Calculated properties

## MgCd4O5, (001) film, about 9 Å thick, with Ca for the outermost Cd
GGA-PBEsol results
ionization potential: 4.0 eV

## (110)-oriented CaS3Sn2 surface [I4/mmm, no. 139], 8.6 Å thick
r2SCAN+SOC results
ionization potential: 4.0 eV

## (100)-oriented ordered Si1.5Ge0.5C surface [Pmn21, no. 31], 7.8 Å thick
GGA-PBEsol results
ionization potential: 5.0 eV

## (001)-oriented Cs2Se4TlV surface [I-42m, no. 121], 11.5 Å thick
r²SCAN results
ionization potential: 5.0 eV

## (11-20)-oriented ordered Sc0.5In0.5N surface [P3m1, no. 156], 5.3 Å thick
r2SCAN+D3(BJ)-ATM results
ionization potential: 4.6 eV

## (11-20)-oriented CdInSbSe surface [R3m, no. 160], 9.0 Å thick
r²SCAN results
ionization potential: 5.3 eV

## Tl2ZnSiTe4 [I-42m], (100) surface, 8.3 Å film
HSE06 results
ionization potential: 5.8 eV

## (11-20)-oriented LaLuO3 surface [P3m1, no. 156], 5.6 Å thick
HSE06@PBE results
ionization potential: 5.3 eV